First-principles data

We ran LDA on Mo-doped Σ5 (310)[001] symmetric tilt grain boundary in fcc Cu (dopant on Cu site, 4.95 dopant atoms/nm²) (remark: the functionals differ on the solute's moment) and found that its μ(Mo solute) is 0.00 μB.